DFT results

With r2SCAN, we obtain for the KNaGe2As2 (11-20) surface (space group #156) (5.7 Å slab) an electron affinity of 2.47 eV.

Calculations on the In5PAs3Sb (100) surface (space group #44) (8.7 Å slab) with r2SCAN yield an electron affinity of 3.95 eV.

Calculations on Ge substituting for P (site 1 of 3) in Ga6Al2N5P3 (space group Pm) (1 in 6) with r2SCAN yield a lattice constant a of 5.984 Å, a lattice constant b of 3.356 Å, a lattice constant c of 11.30 Å, a mean distance from the doped site to its 4 nearest neighbours of 2.328 Å and a change in volume per atom of 0.473 %.

Calculations on the iron tetranitride (110) surface (space group #2) (5.3 Å slab) with HSEsol yield a largest spin moment on one atom of 3.126 μB.

Calculations on the (010) facet of YSc5P6 (yttrium scandium phosphide) (space group #12) (11.3 Å slab) with r2SCAN yield a mean distance to the nearest neighbour of 2.612 Å, a distance between the film's outermost nuclei of 9.761 Å and a shortest distance between two atoms of 2.547 Å.

Calculations on the (10-11) facet of AuAg4 intermetallic (space group #166) (4.9 Å slab) with HSE12s yield a work function of 4.37 eV.

With PBEsol, we obtain for NbCo intermetallic (space group #62) a formation energy of -0.18 eV/atom.

With r2SCAN, we obtain for a substitutional Pd impurity at the Ru site in RuRh4Al5 intermetallic (space group #123) (1/4 substitution) a density of states within about 0.4 eV of the Fermi level of 0.215 states/eV per atom.